| Crystal | Symmetry | Theory | Result |
|---|---|---|---|
| SrMgB2O5 | P2_1/c | r2SCAN | centroid of the Sr-projected phonon DOS 136 cm^-1; centroid of the Mg-projected phonon DOS 347 cm^-1; centroid of the B-projected phonon DOS 909 cm^-1; centroid of the O-projected phonon DOS 505 cm^-1 |
| MnOF | P4_12_12 | r2SCAN+U | centroid of the Mn-projected phonon DOS 278 cm^-1; centroid of the O-projected phonon DOS 434 cm^-1; centroid of the F-projected phonon DOS 297 cm^-1 |